At the r²SCAN+D3(BJ) level, SnP2O6F2 (P-3) (remark: doubtful) shows a hole eff. mass (directional harmonic avg.) of 3.343 m0.